Computed values

RPBE + defect scattering theory run on CaSi (calcium monosilicide) (space group No. 63) (remark: not checked against measurements) finished: residual resistivity per at.% of excess Ca (dilute limit, with Si vacancy as the compensating defect) = 101 μΩ cm